Relaxed structures from a DFT study of P on B's site at the As core of the 90° Shockley partial in BAs (F-43m)

They can include metastable forms and reference structures, such as a clean host or a free molecule. Learned potentials proposed many of the starting structures, and made any amorphous part.

The defect in the dipole's cell (As288B287P, charge -2), relaxed in r2SCAN:
576
Lattice="16.5858 -16.6472 0.0114 18.557 16.6472 -0.0169 0 0 13.5337" pbc="T T T"
As 17.337 -14.211 0.029
B 19.246 -13.495 0.026
As 13.271 -11.477 0.016
As 19.156 -11.423 0.017
B 15.228 -10.756 0.017
B 21.072 -10.697 0.01
As 9.275 -8.699 0.01
As 15.198 -8.672 0.013
As 21.045 -8.642 0.007
B 17.158 -7.972 0.013
As 17.179 -5.895 0.013
B 7.259 -5.175 0.008
B 13.261 -5.186 0.008
B 19.143 -5.201 0.011
B 24.941 -5.243 0.003
As 24.997 -3.19 0.016
As 30.676 -3.245 0.014
As 7.196 -3.081 0.003
As 13.34 -3.097 0.01
As 19.224 -3.128 0.015
B 26.935 -2.577 0.027
B 3.227 -2.43 0.028
B 15.353 -2.422 0.013
B 21.192 -2.436 0.013
As 21.334 -0.358 0.027
As 32.362 -0.396 0.017
As 15.564 -0.346 0.028
B 30.396 0.232 0.026
B 17.548 0.347 0.018
B 23.301 0.333 0.038
As 29.966 2.297 0.014
As 17.777 2.42 0.014
As 23.658 2.397 0.008
As 6.493 2.491 0.006
As 12.057 2.553 0.023
B 19.762 3.118 0.016
B 25.719 3.063 0.03
B 31.915 3.09 0.006
B 13.992 3.176 0.008
As 14.072 5.226 0.003
As 19.876 5.193 0.009
As 25.804 5.16 0.009
B 27.818 5.815 0.002
B 16.015 5.899 0.004
B 21.857 5.881 0.011
As 16.054 7.958 0.003
As 21.898 7.965 0.005
B 12.198 8.634 -0.008
B 17.995 8.657 0.002
B 23.869 8.657 0.004
As 12.198 10.669 -0.007
As 17.984 10.726 0.003
As 23.86 10.752 0
B 14.123 11.359 0
B 19.921 11.43 0.003
As 19.852 13.505 0.007
B 15.968 14.165 0.004
As 3.012 -0.338 0.076
B 1.023 0.35 0.051
B 6.749 0.394 0.078
As 27.282 -0.558 0.201
B 11.599 0.569 0.299
B 9.948 0.565 0.993
As 9.323 2.543 1.525
B 10.281 -5.133 1.648
As 10.305 -3.013 1.59
B 7.363 5.977 1.64
As 14.407 -14.235 1.713
B 16.333 -13.51 1.715
As 16.235 -11.438 1.708
As 22.042 -11.392 1.692
B 12.249 -10.804 1.705
B 18.171 -10.733 1.706
As 12.233 -8.689 1.697
As 18.139 -8.661 1.703
As 23.935 -8.638 1.674
B 8.287 -7.974 1.704
B 14.208 -7.98 1.706
B 20.081 -7.958 1.7
B 25.876 -7.988 1.686
As 25.882 -5.957 1.691
As 14.228 -5.885 1.707
As 20.102 -5.893 1.701
As 8.292 -5.847 1.694
B 27.823 -5.328 1.701
B 16.212 -5.2 1.707
B 22.052 -5.206 1.693
As 27.841 -3.308 1.716
As 4.253 -3.103 1.72
As 16.293 -3.119 1.713
As 22.126 -3.139 1.699
B 29.741 -2.58 1.713
B 24.08 -2.474 1.701
B 6.208 -2.366 1.73
B 12.385 -2.36 1.684
B 18.282 -2.428 1.71
As 29.521 -0.546 1.725
As 18.454 -0.352 1.724
As 24.235 -0.396 1.702
B 20.437 0.345 1.727
B 26.2 0.273 1.73
B 33.264 0.329 1.71
B 14.685 0.36 1.729
As 26.714 2.304 1.703
As 14.889 2.436 1.702
As 20.709 2.415 1.713
As 3.646 2.455 1.711
B 28.862 2.94 1.692
B 16.849 3.122 1.705
B 22.735 3.094 1.724
B 5.52 3.199 1.689
B 11.173 3.308 1.682
As 28.821 5.086 1.691
As 16.957 5.194 1.698
As 22.833 5.179 1.707
As 11.201 5.313 1.687
B 13.139 5.935 1.69
B 18.917 5.891 1.699
B 24.834 5.852 1.713
As 13.161 7.97 1.69
As 18.963 7.966 1.696
As 24.866 7.962 1.699
B 15.095 8.648 1.695
B 20.921 8.665 1.696
As 15.085 10.698 1.697
As 20.914 10.746 1.696
B 17.005 11.414 1.695
B 22.868 11.457 1.694
As 16.939 13.481 1.697
B 18.848 14.196 1.697
As 18.643 16.287 1.708
As 12.723 -0.287 1.768
B 3.982 0.376 1.776
As 6.045 -0.265 1.871
As 9.844 -0.239 3.028
B 8.348 3.283 3.248
B 9.406 -2.303 3.29
As 8.33 5.305 3.31
As 17.335 -14.209 3.41
B 19.244 -13.491 3.409
As 13.284 -11.463 3.397
As 19.153 -11.425 3.399
B 15.236 -10.75 3.398
B 21.073 -10.714 3.391
As 9.278 -8.696 3.392
As 15.204 -8.668 3.396
As 21.042 -8.656 3.389
B 11.248 -7.966 3.384
B 17.162 -7.971 3.395
B 22.974 -7.966 3.373
As 17.184 -5.895 3.395
As 22.984 -5.921 3.383
As 11.257 -5.845 3.368
B 24.925 -5.279 3.38
B 13.251 -5.168 3.399
B 19.146 -5.199 3.393
B 7.312 -5.115 3.396
As 24.958 -3.245 3.389
As 30.666 -3.221 3.412
As 13.308 -3.071 3.409
As 19.233 -3.127 3.395
As 7.303 -2.977 3.393
B 26.885 -2.607 3.392
B 3.21 -2.433 3.404
B 15.336 -2.413 3.408
B 21.199 -2.437 3.394
As 26.82 -0.587 3.426
As 21.384 -0.364 3.408
As 32.359 -0.383 3.401
As 2.985 -0.34 3.422
As 15.535 -0.338 3.449
B 17.533 0.349 3.426
B 23.368 0.292 3.422
B 30.392 0.28 3.394
B 1.012 0.352 3.407
B 11.784 0.393 3.443
As 29.988 2.348 3.379
As 17.776 2.422 3.4
As 23.709 2.358 3.418
As 12.019 2.481 3.37
As 6.47 2.56 3.396
B 25.803 3.003 3.422
B 13.967 3.139 3.389
B 19.763 3.12 3.399
B 31.933 3.106 3.38
As 25.833 5.122 3.407
As 14.058 5.204 3.382
As 19.878 5.197 3.391
B 27.834 5.823 3.386
B 16.007 5.886 3.388
B 21.862 5.888 3.392
B 10.249 5.975 3.37
As 16.049 7.948 3.385
As 10.253 8 3.376
As 21.907 7.976 3.387
B 12.199 8.639 3.382
B 17.99 8.653 3.386
B 23.884 8.68 3.385
As 12.198 10.67 3.385
As 17.98 10.723 3.385
As 23.887 10.787 3.382
B 14.119 11.374 3.394
B 19.915 11.428 3.385
As 19.843 13.502 3.386
B 15.965 14.175 3.391
B 6.932 0.564 3.696
B 8.573 0.56 4.403
As 9.187 2.526 4.926
As 10.293 -3.013 5.04
B 7.37 5.962 5.027
As 14.402 -14.232 5.101
B 16.331 -13.512 5.102
As 16.234 -11.439 5.094
As 22.038 -11.385 5.091
B 12.278 -10.763 5.087
B 18.17 -10.736 5.092
As 12.251 -8.668 5.078
As 18.135 -8.665 5.088
As 23.937 -8.645 5.06
B 8.287 -7.978 5.085
B 14.219 -7.968 5.086
B 20.075 -7.967 5.082
B 25.875 -7.978 5.075
As 8.292 -5.854 5.083
As 14.238 -5.881 5.084
As 20.093 -5.904 5.084
As 25.877 -5.947 5.08
B 27.818 -5.305 5.082
B 16.219 -5.198 5.087
B 22.036 -5.225 5.077
B 10.275 -5.134 5.065
As 27.811 -3.274 5.082
As 22.106 -3.17 5.083
As 4.233 -3.12 5.086
As 16.305 -3.121 5.089
B 24.045 -2.533 5.084
B 29.682 -2.512 5.086
B 6.166 -2.37 5.083
B 12.336 -2.354 5.122
B 18.293 -2.427 5.087
As 24.316 -0.51 5.091
As 18.483 -0.353 5.096
As 29.525 -0.417 5.088
B 20.458 0.344 5.088
B 27.569 0.294 5.077
B 33.275 0.335 5.095
B 3.859 0.371 5.126
As 26.981 2.329 5.079
As 14.871 2.436 5.091
As 20.714 2.415 5.085
As 3.64 2.461 5.092
B 16.841 3.118 5.086
B 22.732 3.096 5.082
B 28.956 3.066 5.08
B 5.522 3.217 5.092
B 11.123 3.18 5.058
As 11.172 5.241 5.058
As 16.953 5.192 5.08
As 22.835 5.179 5.079
As 28.877 5.153 5.074
B 13.119 5.898 5.072
B 18.915 5.889 5.08
B 24.836 5.856 5.076
As 13.15 7.946 5.07
As 18.961 7.963 5.077
As 24.867 7.962 5.074
B 15.09 8.632 5.075
B 20.918 8.661 5.076
As 15.085 10.686 5.074
As 20.909 10.741 5.075
B 17.005 11.412 5.077
B 22.86 11.447 5.072
As 16.945 13.485 5.078
B 18.857 14.197 5.081
As 18.667 16.291 5.093
As 5.808 -0.286 5.174
As 12.488 -0.262 5.244
B 14.562 0.367 5.15
As 8.679 -0.267 6.406
B 9.139 -2.332 6.665
As 26.777 -0.586 6.708
As 23.707 2.358 6.747
B 25.802 3.003 6.737
B 8.345 3.262 6.66
As 25.833 5.122 6.746
As 8.321 5.29 6.715
B 10.247 5.956 6.748
As 17.336 -14.21 6.798
B 19.244 -13.496 6.795
As 13.283 -11.461 6.784
As 19.154 -11.425 6.785
B 15.235 -10.748 6.787
B 21.068 -10.702 6.778
As 9.279 -8.696 6.778
As 15.202 -8.665 6.781
As 21.04 -8.65 6.775
B 11.253 -7.977 6.767
B 17.161 -7.969 6.781
B 22.973 -7.964 6.757
As 11.271 -5.867 6.75
As 17.182 -5.893 6.781
As 22.984 -5.921 6.766
B 24.924 -5.279 6.779
B 7.26 -5.174 6.774
B 13.263 -5.183 6.776
B 19.145 -5.2 6.778
As 24.956 -3.248 6.775
As 30.665 -3.223 6.76
As 7.196 -3.081 6.77
As 13.341 -3.095 6.777
As 19.229 -3.127 6.781
B 26.882 -2.605 6.768
B 3.228 -2.429 6.794
B 15.354 -2.421 6.779
B 21.196 -2.437 6.774
As 21.378 -0.364 6.771
As 32.355 -0.383 6.782
As 3.013 -0.337 6.842
As 15.564 -0.345 6.792
B 17.547 0.346 6.778
B 23.36 0.291 6.751
B 30.388 0.281 6.782
B 1.025 0.351 6.817
B 6.749 0.394 6.846
As 29.987 2.349 6.784
As 17.776 2.42 6.776
As 6.492 2.491 6.774
As 12.056 2.554 6.79
B 19.761 3.119 6.771
B 31.932 3.108 6.782
B 13.991 3.176 6.775
As 14.071 5.225 6.769
As 19.876 5.194 6.77
B 27.834 5.823 6.762
B 16.014 5.898 6.77
B 21.857 5.882 6.766
As 10.252 7.989 6.752
As 16.054 7.956 6.767
As 21.899 7.965 6.767
B 12.197 8.633 6.758
B 17.994 8.658 6.768
B 23.869 8.661 6.763
As 12.196 10.667 6.756
As 17.985 10.727 6.768
As 23.86 10.754 6.764
B 14.117 11.372 6.753
B 19.922 11.432 6.769
As 19.854 13.507 6.773
B 15.963 14.174 6.763
B 11.598 0.569 7.066
B 9.948 0.565 7.761
As 9.323 2.543 8.293
As 23.935 -8.638 8.443
B 10.281 -5.133 8.415
As 27.84 -3.305 8.446
As 10.305 -3.013 8.357
B 26.203 0.272 8.427
B 22.735 3.093 8.442
B 11.173 3.308 8.45
B 24.834 5.851 8.441
B 7.363 5.977 8.409
As 24.866 7.961 8.448
As 14.407 -14.235 8.487
B 16.333 -13.51 8.488
As 16.235 -11.438 8.479
As 22.042 -11.392 8.46
B 12.248 -10.804 8.475
B 18.171 -10.733 8.476
As 12.232 -8.689 8.466
As 18.138 -8.661 8.472
B 8.287 -7.974 8.468
B 14.208 -7.98 8.474
B 20.081 -7.958 8.468
B 25.876 -7.988 8.46
As 25.882 -5.957 8.464
As 14.228 -5.885 8.474
As 20.101 -5.893 8.469
As 8.292 -5.847 8.461
B 27.822 -5.325 8.46
B 16.211 -5.2 8.474
B 22.051 -5.207 8.462
As 4.253 -3.103 8.486
As 16.293 -3.119 8.479
As 22.126 -3.14 8.466
B 29.742 -2.581 8.458
B 24.08 -2.474 8.464
B 6.208 -2.366 8.498
B 12.385 -2.36 8.451
B 18.281 -2.428 8.473
As 29.523 -0.547 8.453
As 18.453 -0.352 8.478
As 24.233 -0.396 8.469
As 12.723 -0.287 8.535
B 20.435 0.345 8.458
B 33.263 0.329 8.473
B 3.982 0.376 8.544
B 14.685 0.36 8.494
As 26.714 2.303 8.455
As 14.889 2.436 8.468
As 20.708 2.415 8.458
As 3.646 2.455 8.479
B 28.862 2.941 8.468
B 16.849 3.122 8.468
B 5.52 3.199 8.457
As 28.821 5.087 8.459
As 16.957 5.194 8.462
As 22.833 5.178 8.452
As 11.201 5.313 8.455
B 13.139 5.935 8.457
B 18.917 5.891 8.461
As 13.161 7.97 8.455
As 18.963 7.966 8.46
B 15.095 8.648 8.455
B 20.921 8.665 8.459
As 15.085 10.699 8.452
As 20.914 10.746 8.461
B 17.005 11.414 8.457
B 22.868 11.457 8.459
As 16.939 13.481 8.456
B 18.848 14.196 8.46
As 18.642 16.287 8.471
As 6.045 -0.265 8.639
As 9.844 -0.24 9.795
As 27.288 -0.556 9.953
B 8.348 3.283 10.015
B 22.982 -7.954 10.142
As 11.255 -5.848 10.136
As 24.998 -3.19 10.147
B 26.936 -2.575 10.135
B 9.406 -2.303 10.057
B 30.399 0.231 10.149
B 23.304 0.332 10.135
As 29.965 2.297 10.148
As 12.02 2.481 10.138
B 25.72 3.062 10.129
As 14.059 5.205 10.149
As 25.805 5.158 10.144
As 8.331 5.305 10.078
B 27.818 5.815 10.145
B 21.862 5.887 10.147
B 10.25 5.975 10.139
As 10.254 8 10.146
As 16.048 7.95 10.149
As 21.906 7.976 10.148
B 12.199 8.641 10.147
B 23.884 8.676 10.144
As 12.199 10.673 10.147
As 23.887 10.785 10.146
B 14.125 11.361 10.148
As 17.337 -14.21 10.178
B 19.245 -13.49 10.178
As 13.272 -11.48 10.166
As 19.155 -11.422 10.167
B 15.228 -10.758 10.169
B 21.076 -10.71 10.159
As 9.273 -8.7 10.16
As 15.199 -8.675 10.164
As 21.048 -8.649 10.157
B 11.243 -7.971 10.151
B 17.159 -7.974 10.163
As 17.181 -5.897 10.163
As 22.999 -5.903 10.15
B 13.249 -5.171 10.166
B 19.144 -5.2 10.16
B 24.942 -5.244 10.155
B 7.311 -5.116 10.162
As 30.678 -3.244 10.158
As 13.306 -3.072 10.176
As 19.227 -3.128 10.162
As 7.303 -2.978 10.16
B 3.208 -2.434 10.17
B 15.335 -2.414 10.175
B 21.193 -2.436 10.156
As 21.337 -0.359 10.151
As 32.365 -0.395 10.167
As 2.984 -0.341 10.189
As 15.535 -0.339 10.213
B 17.533 0.349 10.186
B 1.009 0.35 10.173
B 11.785 0.393 10.21
As 17.777 2.422 10.162
As 23.659 2.396 10.157
As 6.471 2.56 10.163
B 13.969 3.139 10.156
B 19.764 3.12 10.154
B 31.915 3.088 10.157
As 19.878 5.197 10.152
B 16.008 5.887 10.153
B 17.99 8.652 10.151
As 17.979 10.722 10.15
B 19.915 11.426 10.151
As 19.841 13.501 10.152
B 15.971 14.167 10.15
B 6.932 0.564 10.463
B 8.573 0.559 11.17
As 9.188 2.525 11.693
As 12.232 -8.691 11.845
As 23.941 -8.64 11.827
B 20.08 -7.961 11.849
B 25.876 -7.971 11.842
As 25.885 -5.936 11.846
B 27.824 -5.3 11.848
B 22.048 -5.212 11.844
B 10.274 -5.136 11.832
As 27.843 -3.27 11.848
As 22.11 -3.152 11.85
As 10.292 -3.013 11.807
B 24.071 -2.507 11.849
B 6.165 -2.371 11.85
P 26.234 0.183 11.848
As 26.733 2.455 11.847
B 28.9 2.948 11.847
B 22.706 3.112 11.849
B 11.125 3.179 11.825
As 28.822 5.097 11.841
As 11.174 5.239 11.825
As 16.955 5.193 11.847
As 22.823 5.191 11.846
B 13.119 5.899 11.839
B 18.918 5.887 11.847
B 24.822 5.866 11.843
B 7.371 5.965 11.794
As 13.15 7.947 11.837
As 18.962 7.962 11.844
As 24.86 7.968 11.84
B 15.09 8.632 11.842
B 20.919 8.658 11.843
As 15.085 10.684 11.841
As 20.908 10.739 11.841
B 17.005 11.408 11.843
B 22.86 11.443 11.839
As 16.943 13.478 11.845
B 18.855 14.195 11.848
As 14.398 -14.243 11.868
B 16.328 -13.516 11.869
As 16.232 -11.442 11.861
As 22.04 -11.383 11.857
B 12.252 -10.804 11.854
B 18.17 -10.735 11.859
As 18.137 -8.663 11.855
B 8.284 -7.979 11.852
B 14.208 -7.984 11.853
As 8.29 -5.854 11.85
As 14.231 -5.89 11.851
As 20.098 -5.896 11.851
B 16.214 -5.204 11.854
As 4.232 -3.122 11.853
As 16.3 -3.125 11.856
B 29.746 -2.57 11.852
B 12.335 -2.354 11.889
B 18.288 -2.429 11.854
As 29.547 -0.533 11.855
As 18.471 -0.353 11.863
As 24.056 -0.446 11.854
As 5.807 -0.287 11.941
B 20.442 0.348 11.855
B 33.274 0.324 11.862
B 3.857 0.371 11.893
B 14.565 0.366 11.918
As 14.873 2.436 11.859
As 20.698 2.421 11.852
As 3.642 2.461 11.859
B 16.845 3.118 11.853
B 5.523 3.218 11.859
As 18.665 16.288 11.86
As 12.489 -0.263 12.011
As 8.679 -0.267 13.172
B 9.139 -2.332 13.431
B 8.345 3.262 13.426
B 11.248 -7.982 13.534
B 22.981 -7.952 13.522
As 11.269 -5.87 13.516
As 22.998 -5.902 13.533
As 8.322 5.291 13.481
B 10.247 5.955 13.513
As 10.253 7.988 13.516
